{"compound": "tetragonal ordered Sn0.0625Ge0.125Si0.8125", "space_group": "P-42m", "method": "GGA-PBEsol", "lattice parameter along the a axis [Å]": 5.527, "cell length c [Å]": 11.05}
{"compound": "(1 0 0)-oriented orthorhombic Ba6Mg2In surface", "space_group": "Fmmm", "system": "slab thickness = 6.1 Å", "method": "BLYP", "WF [eV]": 0.77}
{"compound": "(1 1 0)-oriented monoclinic SrReO3 surface", "space_group": "C2/m", "system": "slab thickness = 15.6 Å", "method": "LDA", "ionization energy [eV]": 3.70}
{"compound": "(11-20)-oriented rhombohedral RbCrSe2 surface", "space_group": "R-3m", "system": "slab thickness = 5.7 Å", "method": "mBEEF", "WF [eV]": 3.68}